r²SCAN+U+rVV10 predicts that PaTiI6 (P-31m) has a mean Bader charge (Pa) of 2.04 e, a mean Bader charge (Ti) of 1.38 e and a mean Bader charge (I) of -0.57 e. r²SCAN+rVV10 predicts that PdBrCl (P21/c) has a mean Bader charge (Pd) of 0.59 e, a mean Bader charge (Br) of -0.20 e and a mean Bader charge (Cl) of -0.38 e. r²SCAN+rVV10 predicts that Cs4SiS4 (P42/nmc) has a mean Bader charge (Cs) of 0.80 e, a mean Bader charge (Si) of 2.65 e and a mean Bader charge (S) of -1.46 e. r2SCAN gives PbFCl-type terbium oxychloride a mean Bader charge (Tb) of 2.17 e, a mean Bader charge (O) of -1.38 e and a mean Bader charge (Cl) of -0.79 e. r²SCAN+rVV10 predicts that C13H4BF10NO2S (P-1) has a mean Bader charge (C) of 0.39 e, a mean Bader charge (H) of 0.21 e, a mean Bader charge (B) of 2.16 e, a mean Bader charge (O) of -1.38 e, a mean Bader charge (N) of -1.74 e and a mean Bader charge (S) of 3.13 e. r2SCAN gives rubidium orthosilicate (C2/c) a mean Bader charge (Rb) of 0.83 e, a mean Bader charge (Si) of 3.27 e and a mean Bader charge (O) of -1.65 e. r2SCAN gives Hf2NiC (Cmcm) a mean Bader charge (Hf) of 1.76 e, a mean Bader charge (Ni) of -1.34 e and a mean Bader charge (C) of -2.18 e. r2SCAN predicts that La12Pd5Sn (Immm) has a mean Bader charge (La) of 0.89 e, a mean Bader charge (Pd) of -1.73 e and a mean Bader charge (Sn) of -2.02 e.